Computed values

Compound	Symmetry	System	Method	Theoretical band gap E$_g$ [eV]
InAlGaN$_3$	No. 25	1/1 superlattice	HSE06@PBE	2.12
Al2AsP	R3m	1 + 1 superlattice	LDA (VWN)	1.28